{"compound": "Sc3Ni6Si2", "space_group": "Im-3m", "method": "r²SCAN", "volume per atom [Å³/atom]": 13.6}
{"compound": "aluminum monoselenide", "space_group": "P63mc", "method": "r2SCAN+rVV10", "volume per atom [Å³/atom]": 25.0}